- monoclinic AgBa2Cu3O4 [C2/m], ε_[010] = -1%, uniaxial: r²SCAN+rVV10 atomic volume 16.6 Å³/atom